{"compound": "amorphous InGaZnO4", "system": "O atom (bonded to 1 In, 1 Ga and 2 Zn; 2.42 Å from the defect) at an O vacancy holding one H (charge -1; as H on metal; the missing O was bonded to 2 In and 1 Zn; nearest metals In at 2.0 Å, In at 2.1 Å, Zn at 2.4 Å, Ga at 2.8 Å and Ga at 2.9 Å)", "method": "r2SCAN", "remark": "such values missed their lab check; a learned potential made the glass; metals trap two of the electrons, and in HSE06 such forms are almost never as stable as charge +1", "quadrupole coupling C_Q of ¹⁷O [MHz]": 2.76, "field-gradient asymmetry η": 0.66}